Simulation summary

At the r²SCAN+rVV10 level, tin(IV) sulfide (P3̄m1) (1T, tension along [101̄0], other stresses relaxed) shows a length of the most stretched Sn–S bond at 12.5% tensile strain of 2.805 angstrom.